First-principles data

| Compound | Space group | Case | Theory | Remark | Result |
|---|---|---|---|---|---|
| Ca2CuGe3Pt4 | P-4m2, No. 115 | neutral Ge monovacancy (VGe) (5-fold site), pure-element reservoirs, 30-atom supercell | hybrid DFT (HSE06) | doubtful: it includes the strain energy of another functional's geometry | formation energy E_f 1.86 eV |
| Ag4CuAl3 | P2/m | (110) surface, 9.8 Å film | DFT (PBEsol) | - | surface energy γ 0.95 J/m^2 |